Calculated properties

We ran PBE+D3(BJ) on phosphorus substituting for sulfur (P_S) in hexagonal MoTaS2Se2 in P-6m2, no. 187 ((0001) biaxial strain ε∥ = -3% (ordered-cell indexing), 1 of 8 sublattice sites) and found that its energy of substitution is 1.58 eV.